DFT results

The reaction Et* + H* → C2H6 (ligand's removal by adsorbed hydrogen; following C2H6 → Et* + H*) on bare W(110) (1.13 nm² cell) was studied in transition-state theory on RPBE//r²SCAN+rVV10 (remark: not checked against measurements), where its log10 of the rate coefficient for crossing the barrier, in s⁻¹, at 100 °C equals -2.2, its log10 of the rate coefficient for crossing the barrier, in s⁻¹, at 200 °C equals 1.4, its log10 of the rate coefficient for crossing the barrier, in s⁻¹, at 300 °C equals 3.7 and its log10 of the rate coefficient for crossing the barrier, in s⁻¹, at 400 °C equals 5.4.
Within transition-state theory on HSE06-D3(BJ)//r²SCAN+rVV10, the etch step (*N)2(*NH)Si(SH) + HCl(g) → (*N)2(*NH)SiCl + H2S(g) (HCl replacing SH) on β-Si3N4(0001) with a mixed termination of 6.0 NH2 nm⁻² and 6.0 NH nm⁻² (simulation cell of 1.50 nm²) (remark: r2SCAN+rVV10 missed its lab check on barriers; a higher saddle may lie on the way; a lower path may exist; a proton is already shared or passed in the adsorbed state; the saddle may be that of another motion) is found to have a log10 of the forward rate constant (s⁻¹) at 25 °C, starting from the adsorbed reactant of -23.8, a log10 of the forward rate constant (s⁻¹) at 250 °C, starting from the adsorbed reactant of -7.5 and a log10 of the forward rate constant (s⁻¹) at 600 °C, starting from the adsorbed reactant of 1.3.
Within transition-state theory on HSE06-D3(BJ)//r²SCAN+rVV10, the etch step (*Ge)2(*GeH)GeH + HF(g) → (*Ge)2GeHF + *GeH2 (HF breaking the Ge-Ge dimer bond) on hydrogen-passivated Ge(100)-2×1 surface with one hydrogen atom on each dimer atom (simulation cell of 1.28 nm²) (remark: r2SCAN+rVV10 missed its lab check on barriers) is found to have a log10 of the forward rate constant (s⁻¹) at 25 °C, starting from the adsorbed reactant of -12.3 and a log10 of the forward rate constant (s⁻¹) at 250 °C, starting from the adsorbed reactant of -1.8.
The reaction Y-O-H* + GaMe3 → Y-O-GaMe2* + CH4 (next cycle's ligand exchange; following O-H* + YCp3 → O-Y(C5H5)2* + CpH and then O-Y(C5H5)2* + H2O → O-Y(C5H5)(OH)* + CpH and then O-Y(C5H5)(OH)* + H2O → O-Y(OH)2* + CpH; the grafted Y is bonded to three O and one OH of the surface) on (101)-oriented alpha-cristobalite SiO2 with a silanol number of 4.9 OH/nm2 (all single silanols) (in-plane supercell area of 1.63 nm²) was studied in transition-state theory on RPBE//r²SCAN+rVV10 (remark: r2SCAN+rVV10 missed its lab check on barriers; a surface group had already gained or lost an atom, unlike in the equation; the starting fragment isn't quite the equation's), where its log_10 k(400 °C) for barrier crossing by the adsorbed reactant (k in s⁻¹) equals 5.4.